First-principles data

DFT-r2SCAN run on Ca2FePdN (P4/mmm) finished: electrons per atom (filled shells, Fe 3d) = 6.5, band centre from the Fermi level (filled shells, Fe 3d) = -2.71 eV, electrons per atom (filled shells, Pd 4d) = 9.7, band centre from the Fermi level (filled shells, Pd 4d) = -2.54 eV, electrons per atom (filled shells, N 2p) = 4.6, band centre from the Fermi level (filled shells, N 2p) = -3.98 eV
r2SCAN+rVV10 run on C₁₀H₉CuN₂O₈ (P1̄) finished: energy above hull = 172 meV/atom, cohesive energy = 5.08 eV/atom, density = 2.14 g/cm³
r2SCAN+rVV10 run on C14H26Cl4Hg2N2O4P2S2 (P-1) finished: electron density of states mass = 2.2 m_e, effective density of conduction states at 300 K = 8.3e+19 per cm³, distance to the next conduction band = 0.38 eV, hole mass = 8.5 m_e, hole density of states mass = 7.4 m_e, effective density of valence states at 300 K = 5e+20 per cm³
r2SCAN+rVV10 run on P (phosphorus) (Amm2) finished: bulk modulus = 25 GPa; vs expt.: P (black, Cmce): bulk modulus 30.4 GPa (298 K, isothermal)
GW (G0W0@r2SCAN) run on chalcopyrite silver aluminum sulfide finished: computed band gap = 3.43 eV; vs expt.: band gap 3.13 eV (chalcopyrite)
DFT-r2SCAN run on copper zinc fluoride CuZn₂F₈ (C2/m) finished: bulk modulus = 77 GPa
DFT-r2SCAN run on hafnium vanadium carbide Hf₂V₂C₃ (C2/m) finished: width of hyperbolic range = 0.00 eV, mean interband ε2 from 800 to 2500 nm = 31
DFT-r2SCAN run on SrIr2Zn3 (P6/mmm) finished: colour CIELAB (L*) = 79, colour CIELAB (a*) = 4, colour CIELAB (b*) = 11, colour CIELAB (C*) = 12
DFT-r2SCAN run on Y₂RuAg intermetallic (P4/mmm) finished: mean Bader charge (Y) = 1.56 e, mean Bader charge (Ru) = -1.79 e, mean Bader charge (Ag) = -1.32 e
DFT-r2SCAN run on FeNi₂Pt₃ intermetallic (Cmmm) finished: site moments (Fe) = 3.41 μB
DFT-r2SCAN run on CoB (cobalt monoboride) (Cmcm) finished: nearest neighbours (B–B) = 1.83 Å, nearest neighbours (Co–B) = 2.05 Å
r2SCAN+U run on manganese indium tungsten oxide MnInWO₆ (P4₂nm) finished: field gradient Vzz (Mn) = -9.41 ×10²¹ V/m², field gradient's asymmetry (Mn) = 0.22, quadrupole coupling size (Mn) = 75.1 MHz, highest NQR line (Mn) = 22.3 MHz, field gradient Vzz (In) = -2.70 ×10²¹ V/m², field gradient's asymmetry (In) = 0.68
DFT-r2SCAN run on Zr5VFe4 (P4/mmm) finished: shear modulus = 52.5 GPa, Young's modulus = 136 GPa, Poisson ratio = 0.30, density = 7.19 g/cm³, hydrostatic bulk modulus = 111 GPa, universal anisotropy index = 0.76
DFT-r2SCAN run on NbRh₃Zn₂ intermetallic (P4/mmm) finished: states at the Fermi level = 0.45 per eV per atom
DFT-HSE06 run on LaGaBi₂ intermetallic (P4/mmm) finished: computed band gap = 0.00 eV
DFT-r2SCAN run on RhPtAgIn (F-43m) finished: computed band gap with spin-orbit coupling = 0.00 eV
DFT-HSE06 run on ordered Mg₀.₇₅Cd₀.₂₅Se (P4̄3m) finished: computed least direct gap = 3.03 eV, computed band gap with spin-orbit coupling = 2.90 eV, computed least direct gap with spin-orbit coupling = 2.90 eV
DFT-r2SCAN run on Sc₆Ni₂Sn intermetallic (Immm) finished: interband ε2 (3 eV) = 12, interband ε2 (5 eV) = 7.9
DFT-HSE06 run on Hf₂ON₂ (P1) finished: computed least direct gap = 3.22 eV, computed band gap with spin-orbit coupling = 3.11 eV, computed least direct gap with spin-orbit coupling = 3.22 eV
DFT-r2SCAN run on titanium platinum carbide Ti₃PtC (R3̄c) finished: wavelength (dip in reflectance) = 640 nm, reflectance (dip in reflectance) = 42 %
GW (G0W0@r2SCAN) run on La₃Ta₂N₅S₂ (I4/mmm) finished: computed band gap = 0.89 eV
DFT-r2SCAN run on lithium lanthanum rhodium phosphide LiLa₂Rh₄P₃ (P4̄m2) finished: electrons per atom (filled shells, P 3p) = 3.6, band centre from the Fermi level (filled shells, P 3p) = -4.49 eV
DFT-r2SCAN run on Al2O3 (Pm) finished: electrons per atom (filled shells, Al 3p) = 0.7, band centre from the valence band top (filled shells, Al 3p) = -3.60 eV, electrons per atom (filled shells, O 2p) = 5.2, band centre from the valence band top (filled shells, O 2p) = -2.60 eV
DFT-r2SCAN run on scandium tantalum carbide ScTa₂C₃ (Immm) finished: bulk modulus = 282 GPa